DFT results

- ordered ZnTe0.8S0.2 (space group Imm2, orthorhombic): r2SCAN+rVV10 and r2SCAN (remark: signs depend on the cell's orientation) piezoelectric strain coefficient (d15) 1.4 pC/N, piezoelectric strain coefficient (d24) -0.8 pC/N, piezoelectric strain coefficient (d31) 0.7 pC/N, piezoelectric strain coefficient (d32) -0.7 pC/N, piezoelectric strain coefficient (d33) 0.6 pC/N
- Mg3MnSe4 (space group Pmn21, orthorhombic): r2SCAN+rVV10 and HSE06 (remark: signs depend on the cell's orientation) piezoelectric strain coefficient (d15) 10.2 pC/N, piezoelectric strain coefficient (d24) 10.3 pC/N, piezoelectric strain coefficient (d31) 5.1 pC/N, piezoelectric strain coefficient (d32) 5.1 pC/N, piezoelectric strain coefficient (d33) -10.7 pC/N
- beta1-K2ThF6: r²SCAN (remark: signs depend on the cell's orientation) piezoelectric strain coefficient (d11) 7.0 pC/N
- half-Heusler TaCoSn: r²SCAN (remark: signs depend on the cell's orientation) piezoelectric strain coefficient (d14) -14.5 pC/N
- ordered Hg0.5Cd0.5Te (space group P-4m2, tetragonal): r2SCAN+rVV10 and r2SCAN (remark: signs depend on the cell's orientation) piezoelectric strain coefficient (d15) -4.3 pC/N, piezoelectric strain coefficient (d31) -2.1 pC/N
- Cu2CdSiTeSe3 (space group Cm): r²SCAN (remark: signs depend on the cell's orientation) piezoelectric strain coefficient (d11) 0.2 pC/N, piezoelectric strain coefficient (d12) 0.2 pC/N, piezoelectric strain coefficient (d13) -1.0 pC/N, piezoelectric strain coefficient (d15) 4.1 pC/N, piezoelectric strain coefficient (d24) -4.2 pC/N, piezoelectric strain coefficient (d26) -1.5 pC/N
- GaPO2S2 (space group C2, monoclinic): r²SCAN (remark: signs depend on the cell's orientation) piezoelectric strain coefficient (d14) -2.6 pC/N, piezoelectric strain coefficient (d16) -4.9 pC/N, piezoelectric strain coefficient (d21) 3.7 pC/N, piezoelectric strain coefficient (d22) -1.4 pC/N, piezoelectric strain coefficient (d23) -4.4 pC/N, piezoelectric strain coefficient (d25) -11.1 pC/N
- RbGa3 (space group I-4m2, tetragonal): r²SCAN (remark: signs depend on the cell's orientation) piezoelectric strain coefficient (d15) 4.8 pC/N, piezoelectric strain coefficient (d31) -0.2 pC/N
- Cu2CdGeSe3S (space group Cm, monoclinic): r²SCAN (remark: signs depend on the cell's orientation) piezoelectric strain coefficient (d11) -0.3 pC/N, piezoelectric strain coefficient (d12) 0.1 pC/N, piezoelectric strain coefficient (d13) 0.3 pC/N, piezoelectric strain coefficient (d15) -3.2 pC/N, piezoelectric strain coefficient (d24) 4.5 pC/N, piezoelectric strain coefficient (d26) 1.8 pC/N
- Ag3In2GaSe6 (space group C2, monoclinic): r2SCAN+rVV10 and r2SCAN (remark: signs depend on the cell's orientation) piezoelectric strain coefficient (d14) 0.9 pC/N, piezoelectric strain coefficient (d16) -19.7 pC/N, piezoelectric strain coefficient (d21) -3.1 pC/N, piezoelectric strain coefficient (d22) 0.1 pC/N, piezoelectric strain coefficient (d23) 3.0 pC/N, piezoelectric strain coefficient (d25) 2.1 pC/N
- BaAg2GeTeS3 (space group P1): r2SCAN+rVV10 and r2SCAN (remark: signs depend on the cell's orientation) piezoelectric strain coefficient (d21) 7.4 pC/N, piezoelectric strain coefficient (d22) -12.2 pC/N, piezoelectric strain coefficient (d23) 6.3 pC/N, piezoelectric strain coefficient (d24) 4.3 pC/N, piezoelectric strain coefficient (d25) 2.2 pC/N, piezoelectric strain coefficient (d26) 16.3 pC/N
- Na2Zn2Si2O7 (space group Ama2, orthorhombic): r²SCAN (remark: signs depend on the cell's orientation) piezoelectric strain coefficient (d15) -0.3 pC/N, piezoelectric strain coefficient (d24) 13.1 pC/N, piezoelectric strain coefficient (d31) 1.0 pC/N, piezoelectric strain coefficient (d32) 3.2 pC/N, piezoelectric strain coefficient (d33) -4.6 pC/N